First-principles data

An In atom (bonded to 5 O at 2.06 to 2.17 Å) in amorphous InGaZnO4 (defect-free, quenched sample 7) was studied in HSE06 on r2SCAN geometries (remark: such values missed their lab check, which had only other elements; a learned potential made the glass), where its quadrupole coupling C_Q of ¹¹⁵In equals 288 MHz.